First-principles data

At the PBEsol level, Y2CoRu3P4 [C222] (+1% biaxial strain in the (001) plane) (remark: without LO-TO splitting) shows a highest optical phonon frequency at Γ of 413 1/cm. According to MACE-MPA-0 (machine-learned potential), the lead tin telluride PbSn4Te5 [R-3m] (remark: without LO-TO splitting) has a highest optical phonon frequency at Γ of 131 1/cm. According to BEEF-vdW, the calcium aluminum telluride CaAl2Te4 [I422] (remark: without LO-TO splitting) has a highest optical phonon frequency at Γ of 335 1/cm. According to r2SCAN+D3(BJ), beta-ethanedioic acid (under 2 GPa) (remark: without LO-TO splitting) has a highest optical phonon frequency at Γ of 2814 1/cm. At the HSE06 level, Cu3Al intermetallic [I4/mmm] (remark: without LO-TO splitting) shows a highest optical phonon frequency at Γ of 278 1/cm. At the PET-OMat-S (machine-learned potential) level, the magnesium mercury zinc sulfide Mg2HgZnS4 [P3m1] (remark: without LO-TO splitting) shows a highest optical phonon frequency at Γ of 368 1/cm. At the r2SCAN level, SrBiAsO6 [P312] (-2.4% (0001) biaxial strain) (remark: without LO-TO splitting) shows a highest optical phonon frequency at Γ of 679 1/cm. At the MACE-MPA-0 (machine-learned potential) level, the strontium ruthenium aluminum oxide Sr2RuAlO6 [Fm-3m] (remark: not the ground state; without LO-TO splitting) shows a highest optical phonon frequency at Γ of 733 1/cm.